DFT results

compound, system, method, distance between the H and C atoms that become bonded in the reaction [Å], MBO of the H–C bond that forms in the reaction
product-side complex in the gas-phase protolytic ligand exchange Rh(CH2CHCH2)(CO)2 + CH3SH → Rh(CH3S)(CO)2 + CH3CHCH2, multiplicity = 1, ωB97X-D3(BJ), 1.10, 0.96